Computed values

crystal & functional & bulk modulus [GPa] \\
\hline
maricite FeNaPO₄ & r2SCAN+U & 95 \\